Calculated properties

BEEF-vdW gives Ni at the Cu position (next to 4 Al and 8 Cu) in Cu₅Al₄ [I4/mmm] (1 in 15) a near-Fermi-level density of states (DOS, window half-width ≈ 0.4 eV) of 0.281 states/eV per atom. HSEsol predicts that AcZnAsO(100) [P4/nmm] (8.3 Å film) (remark: doubtful: it includes the strain energy of another functional's geometry) has a surface energy γ of 0.91 J m-2. HSE06 gives SrLaGaO₄(100) [I4mm] (9.6 Å film) an average nearest-neighbor distance ⟨d_NN⟩ of 2.085 Å, a distance between the top and bottom atomic planes of the slab of 8.146 Å and a minimum nearest-neighbour distance of 1.888 Å. LC-ωPBE predicts that CuAlSe₂ [P4₂/m] has a calculated largest gap near E_F of 8.774 eV and a calculated highest occupied to lowest unoccupied eigenvalue gap of 8.774 eV. As measured, CuAlSe2 (chalcopyrite, I-42d) has a band gap of 2.71 eV. r²SCAN gives Zr at the Sr position in Sr₂NiZn₂P₃ [P6₃/mmc] (1 in 12) a unit-cell edge length a of 4.008 Å, a lattice parameter c of 22.79 Å, a mean distance between the dopant and its 12 nearest neighbours of 3.107 Å and a relative change in mean atomic volume of -1.727 %. PBEsol predicts that Zr₈Zn₄In₃Ga [Immm] has a mean atomic volume of 19.2 Å³ per atom. r²SCAN predicts that BaRu₂O₆ [Pbam] has a mean atomic volume of 12.8 Å³ per atom. r2SCAN+D3(BJ) gives an isolated sheet of IrSnS₄ [C2/m] (2 layers) a work function φ of 6.45 eV.